r2SCAN meta-GGA gives W2Mo (C2/m) a real part of the dielectric function at 633 nm of 5.2 and a dielectric loss factor ε″ at 633 nm wavelength of 29.
r2SCAN meta-GGA gives Sc4SiAsSe2 (P2/m, monoclinic) a real part of the dielectric function at 633 nm of 6.4 and a dielectric loss factor ε″ at 633 nm wavelength of 13.